Simulation summary

K2Ge2CS (space group P3m1), (11-20) surface, 7.0 Å film by PBEsol+D3(BJ) → conduction band minimum below the vacuum level 1.27 eV
NaNO2 (space group Imm2), (100) slab, 7.1 Å thick film by GGA-PBEsol → conduction band minimum below the vacuum level 3.13 eV
anatase HfO2 (space group I41/amd), (100) surface, 7.9 Å film by GGA-PBEsol → conduction band minimum below the vacuum level 2.59 eV [measured: HfO2 (phase not stated): electron affinity 2.7 eV]
ordered PbS0.5Se0.5 (space group Pmn2_1), (100) slab, 6.4 Å thick film by GGA-PBEsol → conduction band minimum below the vacuum level 3.98 eV